Task: estimate the r2SCAN with a full core hole result for an O atom (neighbours Ga at 1.85 Å (which has 5 O), Zn at 1.90 Å (4 O), In at 2.21 Å (6 O)) in amorphous In-Ga-Zn-O (In:Ga:Zn = 2:1:1) (quenched structure 8, no defects, broadening of 1 eV, energy axis shifted so the ZnO peak matches experiment) (remark: such values missed their lab check; a learned potential made the glass).
Answer: O K-edge onset energy (σ = 0.25 Mb) 531.93 eV, center of gravity of the O K-edge absorption from 528 to 548 eV 538.42 eV, O K-edge NEXAFS peak position (1st of 3) 535.5 eV, E_peak (O K-edge XAS, 2nd of 3 peaks) 538.8 eV and photon energy at the 3rd of 3 O K-edge absorption maxima 544.5 eV

Task: estimate the r2SCAN with a full core hole result for an O atom (neighbours Ga at 1.86 Å (which has 4 O), Ga at 1.86 Å (5 O), Zn at 2.21 Å (4 O), Zn at 2.27 Å (5 O); 2.61 Å from the defect) at an O vacancy (charge +2; the missing O was bonded to 2 Ga and 1 Zn; nearest metals Zn at 1.5 Å, Ga at 2.1 Å, Ga at 2.9 Å, Zn at 3.1 Å and Ga at 3.3 Å) in amorphous gallium zinc oxide with an atomic Ga:Zn ratio of 1:1 (broadened by 1 eV, energy scale aligned to the experimental peak of ZnO) (remark: such values missed their lab check; a learned potential made the glass; includes a lasting rearrangement of the glass).
Answer: O K-edge onset energy (σ = 0.25 Mb) 532.37 eV, center of gravity of the O K-edge absorption from 528 to 548 eV 538.64 eV, O K-edge NEXAFS peak position (1st of 3) 535.1 eV, E_peak (O K-edge XAS, 2nd of 3 peaks) 540.5 eV and photon energy at the 3rd of 3 O K-edge absorption maxima 543.8 eV

Q: What does r2SCAN with a full core hole give for an O atom (neighbours Ga at 1.84 Å (which has 4 O), Ga at 1.86 Å (4 O), In at 2.15 Å (5 O)) in amorphous indium gallium oxide with an atomic In:Ga ratio of 1:5 (quenched structure 6, no defects, broadening of 1 eV, energy axis shifted so the ZnO peak matches experiment) (remark: such values missed their lab check; a learned potential made the glass)?
A: The O K-edge onset energy (σ = 0.25 Mb) is 532.78 eV, the center of gravity of the O K-edge absorption from 528 to 548 eV is 538.44 eV, the O K-edge NEXAFS peak position (1st of 3) is 534.2 eV, the E_peak (O K-edge XAS, 2nd of 3 peaks) is 536.1 eV and the photon energy at the 3rd of 3 O K-edge absorption maxima is 540.2 eV.

Task: estimate the r2SCAN with a full core hole result for an O atom (neighbours Zn at 2.07 Å (which has 4 O), In at 2.20 Å (5 O), In at 2.21 Å (6 O), In at 2.27 Å (5 O)) in amorphous indium zinc oxide with an atomic In:Zn ratio of 5:1 (quenched structure 3, no defects, broadening of 1 eV, energy axis shifted so the ZnO peak matches experiment) (remark: such values missed their lab check; a learned potential made the glass).
Answer: O K-edge onset energy (σ = 0.25 Mb) 531.46 eV, center of gravity of the O K-edge absorption from 528 to 548 eV 538.08 eV, O K-edge NEXAFS peak position (1st of 3) 532.9 eV, E_peak (O K-edge XAS, 2nd of 3 peaks) 535.5 eV and photon energy at the 3rd of 3 O K-edge absorption maxima 538.5 eV